DFT results

With r2SCAN meta-GGA, we obtain for Zn8TeSe2S5 (C2) a bulk modulus of 70 GPa.